Computed values

tetragonal ordered Zr0.5Ti0.5O2 in I-4m2, no. 119 was studied in DFT-PBE, where its minimum optical phonon frequency ω_min at the Γ point (imaginary modes negative) equals -172.4 cm^-1.